Computed values

1. vanadium oxide (V₂O₅) (P2₁/c): r2SCAN+U ΔH_f -2.28 eV atom⁻¹; vs measured: V2O5 (Pmmn): formation enthalpy = -373 kcal/mol (298 K)
2. holmium iron silicide (Ho₂Fe₃Si₅) (P4/mnc): r²SCAN ΔH_f -0.57 eV atom⁻¹
3. holmium osmium iridium phosphide (HoOs₃IrP₁₂) (R3̄): r²SCAN ΔH_f -0.73 eV atom⁻¹
4. hafnium nitride (Hf₄N₅) (I4/m): r²SCAN ΔH_f -1.85 eV atom⁻¹
5. scandium titanium tantalum nitride (Sc₇Ti₂TaN₁₀) (P6₃/mmc): r²SCAN ΔH_f -2.08 eV atom⁻¹
6. LuScPtB₃C₃Bi (R3): r²SCAN ΔH_f -0.49 eV atom⁻¹
7. BaSr3Sc2Ga2O10 (P21): r²SCAN ΔH_f -3.06 eV atom⁻¹
8. intermetallic Cu₃Ga (Pm3̄m): r²SCAN ΔH_f -0.10 eV atom⁻¹